DFT results

C10H10Cl4CuN2S [P-1, triclinic] was studied in r2SCAN+rVV10, where its energy above the hull (EAH) equals 201 meV atom⁻¹, its cohesive energy of the solid equals 4.59 eV atom⁻¹ and its calculated density equals 1.92 g cm⁻³.
Within r2SCAN meta-GGA, AuCo2Te4 [Fd-3m, cubic] is found to have a reflectivity at 450 nm of 42 %, a reflectivity at 550 nm of 44 %, a reflectivity at 633 nm of 48 % and a reflectivity at 650 nm of 50 %.